Simulation summary

Calculations on Nb on Zr's site in monoclinic ZrO2 (P21/c) (charge 0, spin 1/2, about C1 symmetry, nucleus: Zr with 7 O at 2.05 to 2.28 Å, 3.43 Å from the atom with the most spin) with DD-PBE0 on HSE06 geometries (remark: hardly checked against measurements for such a metal; the isotropic part lacks core polarization) yield an axial hyperfine parameter b of ⁹¹Zr (defined by A∥ = a + 2b) of -0.59 MHz.